First-principles data

compound & symmetry & system & method & remark & result \\
\hline
gas-phase reaction BMe2Br → BMe2 + Br & - & - & ωB97M(2)//PBE0-D3(BJ) & not checked against measurements & bond dissociation enthalpy at 298 K 446.9 kJ/mol \\
initially pristine wurtzite ZnO(10-10) with HF adsorbed at 0.7 nm⁻² & - & 1.34 nm² cell & r²SCAN+rVV10 & - & number of broken back bonds in the cell 0.0 \\
breakdown of CH₃CC already adsorbed on ruthenium (0001) into CH₃C* and adsorbed C & - & - & r²SCAN+rVV10//rev-vdW-DF2 & not checked against measurements & reaction energy (each species adsorbed separately) -0.43 eV \\
the reaction CH3CH2CH3* → CH3CH2CH2* + H* on Mo(321) & - & - & optB88-vdW//rev-vdW-DF2 & the same calculation in rev-vdW-DF2 missed its lab check & activation barrier from the adsorbed reactant 0.60 eV; energy of the transition state relative to the gas-phase reactant 0.06 eV \\
Si₃N₄ (amorphous, surface F: 4.3 nm⁻², surface NH: 4.3 nm⁻²) & - & etch step (*N)SiF3 + H2O(g) → *NH + SiF3(OH)(g) (H2O breaking the last Si-N back bond; once the site has reacted with 2 HF), at the Si that starts bonded to F at 1.57, F at 1.57, F at 1.58 and N at 1.68 Å, whose 1.68 Å bond breaks, 1.16 nm² cell & r²SCAN+rVV10 & its edge-sharing tetrahedra may be unusually reactive; one patch of a glass that a learned potential made; one site of one small amorphous model; the reference surface relaxed to a lower form; the surface is metastable, as it has a lower form & length of the new N-H bond in the product 1.01 Å \\
a-SiO₂ with 4.1 surface OH sites per nm² & - & band of the O-H stretch of OH bonded to Si (one mode per cell) at the reacting site before the step O-H* + O-MoCl4* → (O)2MoCl3* + HCl (earlier: MoCl5 binds at O-H and loses Cl as HCl), 1.5 nm² cell & rev-vdW-DF2 & such values missed their lab check in r2SCAN+rVV10; one small patch, and a learned potential made the glass & harmonic wavenumber 3688 cm-1 \\
gas-phase reaction PH2(OiPr) → PH + iPrOH & - & - & ωB97M-V//PBE0-D3(BJ) & not checked against measurements & reaction enthalpy at 298 K 227.5 kJ/mol; Gibbs energy of reaction at 298 K and 1 bar 181 kJ/mol; Gibbs energy of reaction at 500 K and 1 bar 149 kJ/mol; Gibbs energy of reaction at 700 K and 1 bar 117 kJ/mol \\
reaction NbO₂F(g) + e⁻ → NbOF⁺(g) + O⁻(g) + e⁻ & - & - & PBE0-D3(BJ)//ωB97X-D3(BJ) & not checked against measurements & thermochemical threshold energy at 0 K 13.26 eV \\
diffusion of subsurface S toward the Al(111) surface & - & 2.0 S atoms/nm², from its most stable site up to 2.15 Å deep to that on the surface & rev-vdW-DF2 & not checked against measurements; a host atom moved far off its site & overall barrier (without zero-point energy) 0.11 eV; zero-point correction to the barrier -0.02 eV; rate prefactor (300 °C) 8.4e+12 s⁻¹ \\
InGaZnO₄ in the amorphous state & - & O atom (neighbours Ga at 1.82 Å (which has 4 O), Zn at 1.91 Å (4 O), In at 2.27 Å (6 O); 1.47 Å from the defect) at an O vacancy (charge +2; the missing O was bonded to 1 In and 2 Ga; nearest metals Ga at 1.9 Å, Ga at 2.2 Å, In at 2.3 Å, Zn at 2.8 Å and Zn at 2.9 Å) & r²SCAN with a full core hole & such values missed their lab check; a learned potential made the glass & shift of the onset of the O K-edge absorption (relative to the same atom without the defect) 0.05 eV; shift of the centroid of the O K-edge absorption (relative to the same atom without the defect) -0.23 eV \\
free-standing wz-GaN(10-10) (bulk space group P6_3mc, thickness of 6 cation layers) & - & in-plane lattice relaxed, with areas as cut, bare & one-shot HSE06 on r²SCAN+rVV10 orbitals and geometries & this method missed its lab check; the k-mesh can miss a band edge & ionisation energy (from the bulk band edge, mean of both faces) 6.59 eV \\
TiN(100) clean surface & - & reaction RuCp2 → Ru(C5H5)* + C5H5* (dissociative adsorption), 1.16 nm² cell & r²SCAN+rVV10 & the saddle covers only a later part of the step & Bader charge of the reacting Ti atom at the transition state 1.87 e; Bader charge of the reacting Ru atom at the transition state 0.13 e \\
monoclinic HfO₂ & P2₁/c, #14 & copper interstitial, charge 0, spin 1/2, about C1 symmetry, nucleus: Hf with 7 O at 2.08 to 2.26 Å and 1 Cu at 2.70 Å, 2.7 Å from the atom with the most spin & r²SCAN on HSE06 geometries & this charge is never the stable one & net spin on the atom (in its Voronoi cell) 0.100 electrons \\
amorphous indium gallium zinc oxide with an atomic ratio of In:Ga:Zn = 3:1:1 & - & In atom (bonded to 5 O; 3.71 Å from the defect) at an O vacancy holding one H (charge -1; as H on metal; the missing O was bonded to 2 In and 1 Zn; nearest metals Ga at 1.1 Å, Zn at 1.8 Å, Zn at 2.0 Å, In at 3.3 Å and Zn at 3.4 Å) & LAK on r²SCAN geometries & such values missed their lab check, which had only other elements; a learned potential made the glass; it may ionize in a larger cell; metals trap two of the electrons, and in HSE06 such forms are almost never as stable as charge +1 & quadrupole coupling C_Q of ¹¹⁵In -335 MHz \\
pair of neutral Si and Kr atoms in vacuum & - & lowest electronic state found, relative to the separate atoms & scalar-relativistic PBE0 & not checked against measurements & interaction energy (0.2 Å apart) 9510.7 eV; interaction energy (0.25 Å apart) 5909.8 eV; interaction energy (0.3 Å apart) 3841.4 eV; interaction energy (0.35 Å apart) 2620.9 eV; interaction energy (0.4 Å apart) 1871.2 eV; interaction energy (0.45 Å apart) 1386.3 eV \\
Mo₂RuB₂ & Pnnm, #58 & r2SCAN structure, axes c < a < b & PBEsol & - & product ρλ of resistivity and mean free path (constant mean free path, along a) 20.6 ×10⁻¹⁶ Ω m²; product ρλ of resistivity and mean free path (constant mean free path, along b) 12.0 ×10⁻¹⁶ Ω m²; product ρλ of resistivity and mean free path (constant mean free path, along c) 9.15 ×10⁻¹⁶ Ω m²; product ρλ of resistivity and mean free path (constant mean free path, from the conductivity's mean over directions) 12.4 ×10⁻¹⁶ Ω m² \\